Simulation summary

Formula, Space group, System, observed, Theory, Remark, Result
trigonal RhLi2O2F, "P-3m1, trigonal", -, -, optB88-vdW, -, electron effective mass 1.37 m_e
cubic perovskite CsGeBr3, -, -, -, HSE06, -, density 4.284 g/cm³; mean distance to the nearest neighbour 3.014 Å; lattice constant a 5.568 Å; mean distance from the Ge site to its 6 nearest neighbours 2.784 Å
orthorhombic TiZnO3, "Pnma, orthorhombic", at the lattice parameters of ZnZrO3, unstrained TiZnO3 (R-3): band gap = 3.06 eV, HSE06, "doubtful: a control may not isolate what it is meant to, or may not be quite as described", theoretical band gap 3.63 eV
monoclinic Hg3S2Se, "C2/c, monoclinic", -, -, PBEsol, -, electron effective mass 0.27 m_e
hexagonal Hf4AsSnN2, "P-6m2, hexagonal", at the lattice parameters of Hf4AuSnN2, -, HSE06, -, theoretical band gap 0.00 eV
KLiBe2As2, P-3m1, -, -, PBEsol, -, hole mass (harmonic mean over directions) 0.348 m_e; shear modulus (Hill average) 29.73 GPa; Young's modulus (Hill average) 70.52 GPa; elastic constant C11 153.2 GPa; elastic constant C12 30.19 GPa
In2SbS, P4/mmm, -, -, r2SCAN, -, volume 25.3 Å³/atom
trigonal VMoS3Se, "P3m1, trigonal", -, -, r2SCAN+D3(BJ), -, magnetic moment 0.15 μB/atom